Formula  Symmetry  Case  Theory  Remark  Result
the aqueous cleavage of the Ga-N bond of [Ga(OH)3-NH2]⁻ (a cluster model of GaN in an alkali) by water  -  3 further explicit waters, in pure water, hydrolysis  ωB97M-V/C-PCM//B3LYP-D4  this method missed its lab check; includes the metal's uptake of water; the metal may hold too few waters  ΔG(separated reactants → reactant complex) at 25 °C -31.3 kJ mol⁻¹; free energy barrier to Ga–N bond breaking measured from the isolated reactants at 25 °C -33.5 kJ mol⁻¹; ΔG of the product complex vs. separated reactants (25 °C) -46.1 kJ mol⁻¹
cubic diamond (C)  -  C–C defect pair (Cᵢ–Cᵢ), charge +1, spin 1/2, about C2h symmetry, nucleus: C with 3 C at 1.33 to 1.35 Å, part of the defect and with the most spin, mean of 2 alike  r2SCAN on HSE06 geometries  in a test radical the isotropic part was over 25% off the all-electron value  isotropic ¹³C hyperfine coupling constant 51.3 MHz; dipolar ¹³C hyperfine coupling constant T (A∥ = a_iso + 2T) 39.3 MHz
amorphous SiO₂ surface with an OH density of 4.1 nm⁻²  -  reaction O-[C5H15N2Si]* + Hf(NMe2)4 → O-Hf(NMe2)3* + [C5H15N2Si]NMe2 (Hf(NMe2)4 = tetrakis(dimethylamido)hafnium) at a full inhibitor layer of tris(dimethylamino)(methyl)silane (bound by SiMe(NMe2)3 + H* → SiC5H15N2* + C2H7N; 1.4 per nm²), 1.45 nm² cell, gas at 10 Pa  transition-state theory on HSE06-D3(BJ)//r2SCAN+rVV10  not checked against measurements; from a constrained structure, not a true saddle; one patch of a glass that a learned potential made; the slab has a lower form; the true top may be higher; with estimated vibrations  log10 of the rate constant from the adsorbed state in s⁻¹ at 250 °C -7.1
MgO  Fm-3m  P on O's site, in its lowest form at each charge  HSE06 hybrid DFT  the supercell may bias an open shell's anisotropy; not checked against measurements  ∂E^f/∂ε_biax, (001) plane, tensile ε > 0, q = +1, E_F = VBM -267 meV/%; strain derivative of the defect formation energy for uniaxial stress along [110] (tensile strain positive), charge state +1, E_F at the VBM, minimum over defect orientations -162 meV/%; maximum strain derivative of the defect formation energy over orientations, uniaxial tension along [110], charge state +1, Fermi level at the VBM -93 meV/%